Computed values

Calculations on GeSeS (Pmmn) with r2SCAN+D4 with independent particles and HSE06's gap, at long wavelengths yield a Δn(ω→0) in the IPA of 0.132 and an index of refraction n(λ → ∞) at the independent-particle level of 2.55.

Calculations on Ga8Ge2As8H9Cl8F (P3m1) with r2SCAN with independent particles and HSE06's gap, at long wavelengths yield a Δn(ω→0) in the IPA of 0.470 and an index of refraction n(λ → ∞) at the independent-particle level of 2.34.

Calculations on GaAlSb$_2$ (I$\bar{4}$2d) with r2SCAN+rVV10 with independent particles and G0W0's gap, at long wavelengths yield a Δn(ω→0) in the IPA of 0.009 and an index of refraction n(λ → ∞) at the independent-particle level of 3.37.

With r2SCAN+rVV10 with independent particles and HSE06's gap, at long wavelengths, we obtain for MgP$_4$Te (Pmn2$_1$) a Δn(ω→0) in the IPA of 0.749 and an index of refraction n(λ → ∞) at the independent-particle level of 3.43.

With r2SCAN+rVV10 with independent particles and HSE06's gap, at long wavelengths, we obtain for Li$_2$Sr$_5$Ca$_{10}$Si$_4$S$_{18}$ (R$\bar{3}$m) a Δn(ω→0) in the IPA of 0.038 and an index of refraction n(λ → ∞) at the independent-particle level of 2.27.

Calculations on In$_2$GaSiS$_3$ (P$\bar{3}$m1) with r2SCAN with independent particles and HSE06's gap, at long wavelengths yield a Δn(ω→0) in the IPA of 0.107 and an index of refraction n(λ → ∞) at the independent-particle level of 2.69.

With r2SCAN with independent particles and HSE06's gap, at long wavelengths, we obtain for Cu$_{12}$Ti$_5$O$_{16}$ (I23) a Δn(ω→0) in the IPA of 0.000 and an index of refraction n(λ → ∞) at the independent-particle level of 1.87.

With r2SCAN+rVV10 with independent particles and HSE06's gap, at long wavelengths, we obtain for Ga$_2$SnSe$_3$ (P3m1) a Δn(ω→0) in the IPA of 0.095 and an index of refraction n(λ → ∞) at the independent-particle level of 2.77.